Calculated properties

PBE+D3(BJ) gives a substitutional chlorine impurity at the sulfur site (next to 3 Ta) in MoS4Ta (space group P-6m2) (25% Cl doping, -1% biaxial strain in the (0001) plane) (remark: doubtful: the average over energy may be far from the value at the Fermi level itself, and can even change the other way) a density of electronic states g(E) within roughly 0.4 eV on either side of the Fermi level of 0.056 states/eV per atom.

LDA predicts that a free-standing 2D crystal of romarchite (stannous oxide) (3-layer) has an E_vac − E_CBM of 4.26 eV. When SnO (P4/nmm) is measured, the electron affinity is 3.8 eV (printed film about 4 nm thick, UPS).

GGA-PBEsol gives a (10-10) film of ZnSe (about 10 Å thick) a computed E_gap of 1.70 eV.

GGA-PBE predicts that kyanite (Al2SiO5) (space group P-1) has a computed width of the largest electronic gap close to EF of 5.403 eV and a computed occupied-unoccupied gap of 5.403 eV. In the lab, Al2SiO5 (P-1) shows a band gap of 9.4 eV (kyanite, 300 K, normal-incidence specular reflectance).

HSE06@PBE gives ordered Hf0.5Zr0.5O2 (space group P21/c) a computed minimum direct band gap of 5.755 eV.

GGA-PBE gives a (1 1 0)-oriented surface of B1 strontium sulphide (12.8-Å-thick slab) a specific surface energy of 0.81 J m-2.

optB88-vdW predicts that Li3N (lithium nitride) (space group P6/mmm) has a me* of 0.33 m0.

rigid-ion Morse (force field) predicts that a (1 0 0)-oriented surface of ordered Zr0.5Ti0.5O2 (space group C2/m) (10.1-Å-thick slab) has a specific surface energy of 1.63 J m-2.